hybrid DFT (HSE06) run on Ag2ScInS4 in R-3m finished: calculated band gap Eg = 1.53 eV